First-principles data

formula  symmetry  system  theory  remark  result
MgCu2O3  Pmmn, orthorhombic  -  LDA+U  -  density of states within about 0.4 eV of the Fermi level 0.351 states/eV per atom
TaNb2MoGe8  Pm, monoclinic  V_Ge^0 (site 6 of 8), 24-site supercell  DFT (PBEsol)  -  density of states within about 0.4 eV of the Fermi level 0.547 states/eV per atom
HfTaNb  P3m1, trigonal  -  AM05  -  density of states within about 0.4 eV of the Fermi level 1.275 states/eV per atom
Ca2Zn3Al  Cm  -  DFT-LDA  -  density of states within about 0.4 eV of the Fermi level 0.503 states/eV per atom
Ti3Se4  P63/m, hexagonal  N_Se (6-fold site), 1-in-16 replacement  GFN1-xTB (tight binding)  doubtful: the average over energy may be far from the value at the Fermi level itself, and can even change the other way  density of states within about 0.4 eV of the Fermi level 2.598 states/eV per atom
Sc2Pd4ZnIn  R-3m, rhombohedral  -  DFT (PBEsol)  -  density of states within about 0.4 eV of the Fermi level 0.540 states/eV per atom
Mn3Ge  P63/mmc, hexagonal  Ag_Ge, dopant: Ag, 16.7%  HISS  -  density of states within about 0.4 eV of the Fermi level 0.400 states/eV per atom; spin polarisation near the Fermi level -37.97 %; net spin moment of the cell 64.73 μB; largest spin moment on one atom 3.709 μB
W3ReSe4Te4  Imm2, orthorhombic  -  optB88-vdW  -  density of states within about 0.4 eV of the Fermi level 0.223 states/eV per atom
Sc2ZrS3  P63/mmc, hexagonal  Hf_Zr, 1-in-6 replacement  r2SCAN meta-GGA  -  density of states within about 0.4 eV of the Fermi level 0.429 states/eV per atom
Ba9In4N  P-1  -  HSE06 hybrid DFT  -  density of states within about 0.4 eV of the Fermi level 0.875 states/eV per atom
Hf2Ta3Si4  P21/c, monoclinic  -  DFT (PBEsol)  -  density of states within about 0.4 eV of the Fermi level 0.341 states/eV per atom; shear modulus (Hill average) 120.2 GPa; Young's modulus (Hill average) 299.2 GPa; Poisson's ratio (Hill average) 0.244; longitudinal speed of sound in a polycrystal 5.524 km/s; transverse speed of sound in a polycrystal 3.213 km/s
LiCaSi2  Pnma, orthorhombic  Mg_Li, dopant: Mg, 12.5%  SG4  -  density of states within about 0.4 eV of the Fermi level 0.272 states/eV per atom